Al3BNP3 in Cm (+2% biaxial strain in the (010) plane) was studied in DFT (r2SCAN), where its largest B–ligand distance in the first coordination shell equals 1.641 Å and its lattice strain perpendicular to the (010) planes equals -1.004 %. Within r2SCAN+rVV10, GaBN2 in Aem2 (at 4 gigapascals) is found to have a largest B–ligand distance in the first coordination shell of 1.461 Å and a relative volume variation of -7.152 %. β-MoB in Cmcm (uniaxial strain ∥ [010]: -0.8%) was studied in DFT (r2SCAN), where its largest B–ligand distance in the first coordination shell equals 1.848 Å and its mean strain normal to the load axis equals 0.225 %. Fe2NiB in Pnma was studied in DFT (PBEsol), where its largest B–ligand distance in the first coordination shell equals 2.223 Å.